First-principles data

Formula  Space group  Method  Remark  Result
ferroelectric orthorhombic HfO2(100) with a trigonal Ge2As2Te5(0001) overlayer  -  r2SCAN+rVV10  -  W_sep 0.376 J/m²; shortest nearest-neighbor distance across the interface 3.08 angstrom; interfacial dipole energy -0.463 eV
Au(001) on top of HfO2(210) (polar orthorhombic hafnia type)  -  r2SCAN+rVV10  this method failed a lab check: a work of adhesion's change between two substrates  W_sep 0.960 J/m²; W_ad (capped at 2γ_metal) 0.962 J/m²; contact angle θ 108 °
Be4OS3  Pmn2_1  HSE06 hybrid DFT  -  calculated band gap E_g 4.8 eV
rhombohedral CaCO3(0001) with a cubic ErSb(100) overlayer  -  r2SCAN+rVV10  -  shortest nearest-neighbor distance across the interface 2.19 angstrom; interfacial dipole energy 0.528 eV
Na2Cd3Cl8  R-3m  DD-RSH-CAM with spin-orbit coupling  -  calculated energy by which the lowest direct gap exceeds the band gap with the DD-RSH-CAM functional 0.00 eV
hexagonal MoS2(0001) with a cubic CeO2(111) overlayer  -  r2SCAN+rVV10  -  W_sep 0.347 J/m²; shortest nearest-neighbor distance across the interface 3.00 angstrom; interfacial dipole energy -0.0495 eV
Ga in contact with HfO2  -  r2SCAN with HSE06 band edges  a learned potential made the glass; doubtful  Schottky barrier to the valence band 3.98 eV
cubic NiAl(110) with a δ-TaNi3(100) overlayer  -  r2SCAN+rVV10  -  W_sep 4.41 J/m²; shortest nearest-neighbor distance across the interface 2.42 angstrom; contact potential V_c 0.0458 eV
2D heterostructure ZrNI/Mo0.75W0.25S2  -  r2SCAN+rVV10 with HSE06 band edges  this method failed a lab check: barrier for holes  hole barrier from Mo0.75W0.25S2 into ZrNI -0.743 eV
tetragonal Ca2ZnN2(001) on cubic InP(110)  -  r2SCAN+rVV10 with HSE06 band edges  -  hole barrier from Ca2ZnN2 into InP 0.829 eV; electron barrier from InP into Ca2ZnN2 1.05 eV
Cmcm ZrGe2(010) on Fm-3m SnF3(100)  -  r2SCAN+rVV10 with HSE06 band edges  this method failed a lab check: a barrier's change between two metals on one substrate  Schottky barrier to the conduction band 1.55 eV; Schottky barrier to the valence band 2.42 eV
ThGe2  Cmcm  r2SCAN meta-GGA  -  V/N 24 Å^3/atom
tetragonal AgTaF6(001) with a bixbyite Lu2O3(100) overlayer  -  r2SCAN+rVV10  -  W_sep 1.95 J/m²; shortest nearest-neighbor distance across the interface 1.84 angstrom; interfacial dipole energy -0.328 eV
cubic LaSe(100) with a face-centered cubic Al(100) overlayer  -  r2SCAN+rVV10  -  W_sep 1.30 J/m²; shortest nearest-neighbor distance across the interface 3.17 angstrom; contact potential V_c 2.04 eV
Fm-3m Ag(100) on P4/nmm LaSF(001)  -  r2SCAN+rVV10 with HSE06 band edges  this method failed a lab check: a barrier's change between two metals on one substrate  Schottky barrier to the conduction band -0.0650 eV; Schottky barrier to the valence band 2.42 eV
cubic Mg2Ge(110) with a cubic VN(100) overlayer  -  r2SCAN+rVV10  -  shortest nearest-neighbor distance across the interface 2.19 angstrom; interfacial dipole energy -0.247 eV
F-43m ScPtSb(110) on Pm-3m TlCl(110), fit 2  -  r2SCAN+rVV10  -  W_sep 1.03 J/m²; shortest nearest-neighbor distance across the interface 2.49 angstrom; interfacial dipole energy 0.464 eV
R-3m NaHF2(01-12) on F-43m GaAs(110)  -  r2SCAN+rVV10  -  W_sep 0.230 J/m²; shortest nearest-neighbor distance across the interface 2.03 angstrom; interfacial dipole energy -0.614 eV
C2/m ZnV2O6(10-1) on P63/mmc Al5C3N(0001)  -  r2SCAN+rVV10 with HSE06 band edges  -  hole barrier from ZnV2O6 into Al5C3N -2.71 eV; electron barrier from Al5C3N into ZnV2O6 -1.42 eV
loellingite FeAs2(001) with a hexagonal NbSe2(0001) overlayer  -  r2SCAN+rVV10  this method failed a lab check: work of separation  W_sep 1.26 J/m²
cubic InP(110) with a cubic YIr2(110) overlayer  -  r2SCAN+rVV10  -  shortest nearest-neighbor distance across the interface 2.31 angstrom; interfacial dipole energy 0.117 eV
orthorhombic InGaN2(100) [wurtzite (11-20)] with a cubic GaP(110) overlayer  -  r2SCAN+rVV10  -  W_sep 1.30 J/m²; shortest nearest-neighbor distance across the interface 1.73 angstrom; interfacial dipole energy 0.518 eV
Pmc21 AlInN2(110) [wurtzite (10-10)] on P42/mnm MgF2(101)  -  r2SCAN+rVV10  -  W_sep 0.768 J/m²; shortest nearest-neighbor distance across the interface 1.83 angstrom; interfacial dipole energy -0.188 eV
Ti3V on amorphous ZrO2  -  r2SCAN meta-GGA  a learned potential made the glass; this method failed a lab check: effective work function on HfO₂  effective work function 3.74 eV